Task: estimate the DFT (PBE) result for Rb2HgSe2 (#72).
Answer: E_f -0.8 eV per atom

Q: What does DFT (PBEsol) give for Li2RaZn2O4 (#12)?
A: The E_f is -1.8 eV per atom.

Task: estimate the hybrid DFT (HSE06) result for Li3AlP2 (#72).
Answer: cell volume per atom 16 A^3/atom

Task: estimate the r2SCANh result for Ba2N2(CN2) (#13).
Answer: computed smallest direct gap 1.53 eV and theoretical density 4.17 g/cm^3